At the DFT-LDA level, polar orthorhombic HfO2 (Pca2₁) with N on 3.12% of anion sites, charge-compensated by vacancies on 1.56% of O sites (Hf32O61N2 cell, single-domain (001) film at 0% equibiaxial strain, index 1 for the long axis and 3 for the direction of polarization with respect to fluorite) (remark: not checked against measurements) shows an elastic constant C11 of 428 GPa, an elastic constant C22 of 414 GPa, an elastic constant C33 of 414 GPa, an elastic constant C23 of 144 GPa, an elastic constant C13 of 138 GPa and an elastic constant C12 of 173 GPa.
At the GGA-PBEsol level, the polar Pca2₁ phase of HfO2 with 6.25 cat.% Lu and compensating vacancies on 1.56% of O sites (biaxially strained (+2%) (001) film, one Hf30Lu2O63 special quasi-random supercell, monodomain state, direction 1 the long axis and direction 3 the polar axis, with P measured from fluorite) (remark: not checked against measurements) shows an elastic constant C11 of 262 GPa, an elastic constant C22 of 355 GPa, an elastic constant C33 of 345 GPa, an elastic constant C23 of 109 GPa, an elastic constant C13 of 79 GPa and an elastic constant C12 of 85 GPa.
According to GGA-PBEsol, polar orthorhombic (Pca21) HfO2 with Ca on 3.12% of the cation sites, compensating vacancies on 1.56% of the O sites and uncompensated vacancies on 1.56% of the O sites (stress-free, one quasi-random Hf31CaO62 cell, single domain, axis 1 the long one and 3 along the polarization as counted from fluorite) (remark: not checked against measurements) has an elastic constant C11 of 372 GPa, an elastic constant C22 of 373 GPa, an elastic constant C33 of 370 GPa, an elastic constant C23 of 127 GPa, an elastic constant C13 of 118 GPa and an elastic constant C12 of 149 GPa.
According to r²SCAN, HfO2:(Sr,Ta) in the polar Pca2₁ phase, on 6.25% and 12.5% of cation sites respectively (fully relaxed (zero stress), one Hf26Ta4Sr2O64 SQS realization, single ferroelectric domain, Voigt axes 1 ∥ long lattice vector and 3 ∥ P counted from fluorite) (remark: not checked against measurements) has an elastic constant C11 of 303 GPa, an elastic constant C22 of 382 GPa, an elastic constant C33 of 390 GPa, an elastic constant C23 of 129 GPa, an elastic constant C13 of 93 GPa and an elastic constant C12 of 119 GPa.
According to r²SCAN+rVV10, polar orthorhombic (Pca21) HfO2 with N on 3.12% of the anion sites and H on 3.12% of the anion sites (stress-free, Hf32O60N2H2 cell, single domain, axis 1 the long one and 3 along the polarization as counted from fluorite) (remark: not checked against measurements) has an elastic constant C11 of 410 GPa, an elastic constant C22 of 413 GPa, an elastic constant C33 of 415 GPa, an elastic constant C23 of 137 GPa, an elastic constant C13 of 122 GPa and an elastic constant C12 of 156 GPa.
At the r²SCAN level, wurtzite Zn0.67Mg0.33O with Ca on 16.7% of the cation sites (stress-free, one quasi-random Zn24Mg16Ca8O48 cell, single domain) (remark: not checked against measurements) shows an elastic constant C11 of 180 GPa, an elastic constant C12 of 110 GPa, an elastic constant C13 of 100 GPa, an elastic constant C33 of 137 GPa and an elastic constant C44 of 43 GPa.
According to DFT-LDA, HfO2:(Sc,Mo) in the polar Pca2₁ phase, on 12.5% and 6.25% of cation sites respectively (fully relaxed (zero stress), one Hf26Sc4Mo2O64 SQS realization, single ferroelectric domain, Voigt axes 1 ∥ long lattice vector and 3 ∥ P counted from fluorite) (remark: not checked against measurements) has an elastic constant C11 of 374 GPa, an elastic constant C22 of 383 GPa, an elastic constant C33 of 383 GPa, an elastic constant C23 of 127 GPa, an elastic constant C13 of 112 GPa and an elastic constant C12 of 143 GPa.
At the HSE level, beryllium- and germanium-codoped wurtzite GaN, with 16.7% and 16.7% of cation sites occupied, respectively (fully relaxed, single Ga32Be8Ge8N48 SQS, single domain) (remark: not checked against measurements) shows an elastic constant C11 of 366 GPa, an elastic constant C12 of 122 GPa, an elastic constant C13 of 92 GPa, an elastic constant C33 of 400 GPa and an elastic constant C44 of 105 GPa.
At the r²SCAN+rVV10 level, wurtzite ZnS doped with 8.33% Cd on the cation sites (fully relaxed, single Zn44Cd4S48 SQS, single domain) (remark: not checked against measurements) shows an elastic constant C11 of 124 GPa, an elastic constant C12 of 61 GPa, an elastic constant C13 of 48 GPa, an elastic constant C33 of 148 GPa and an elastic constant C44 of 27 GPa.
At the r²SCAN+rVV10 level, Hf0.5Zr0.5O2:(La,V) in the polar Pca2₁ phase, on 9.38% and 9.38% of cation sites respectively (fully relaxed (zero stress), one Hf13Zr13La3V3O64 SQS realization, single ferroelectric domain, Voigt axes 1 ∥ long lattice vector and 3 ∥ P counted from fluorite) (remark: not checked against measurements; the polar phase is strongly distorted) shows an elastic constant C11 of 207 GPa, an elastic constant C22 of 314 GPa, an elastic constant C33 of 325 GPa, an elastic constant C23 of 122 GPa, an elastic constant C13 of 69 GPa and an elastic constant C12 of 87 GPa.
According to r²SCAN, wurtzite Al0.67Sc0.33N in which Hf replaces 8.33% of the cations and C replaces 8.33% of the anions (fully relaxed, single Al28Sc16Hf4C4N44 SQS, single domain) (remark: not checked against measurements) has an elastic constant C11 of 296 GPa, an elastic constant C12 of 154 GPa, an elastic constant C13 of 131 GPa, an elastic constant C33 of 185 GPa and an elastic constant C44 of 108 GPa.
According to GGA-PBEsol, wurtzite-phase Al0.67Sc0.33N in which arsenic occupies 8.33% of the anion positions (fully relaxed, single Al32Sc16N44As4 SQS, single domain) (remark: not checked against measurements) has an elastic constant C11 of 268 GPa, an elastic constant C12 of 137 GPa, an elastic constant C13 of 109 GPa, an elastic constant C33 of 229 GPa and an elastic constant C44 of 79 GPa.